Calculated properties

Within DFT (PBEsol), CuPS3 (P42/mnm) (pressure: 2 GPa) (remark: doubtful) is found to have a static permittivity of 10. Sr2MgS3 (P-3m1) was studied in r2SCAN meta-GGA, where its hole mass (harmonic mean over directions) equals 0.552 m_e.